First-principles data

formula  system  theory  remark  infrared intensity I⊥ (per cell, field perpendicular to the surface plane) [km/mol]
SiO2(101) (α-cristobalite, 4.9 single silanols/nm²)  band of the bend of OH bonded to Hf (mixed with the torsion of OH bonded to Si; one mode per cell) at the reacting site after the step Hf-O-H* + HfCl4 → Hf-O-HfCl3* + HCl (earlier: HfCl4 binds at O-H and loses Cl as HCl, then H2O replaces the grafted group's Cl with OH, releasing HCl (three times)), computational cell 1.6 nm² in area  PBEsol  not checked against measurements; the product may have lower forms  6.7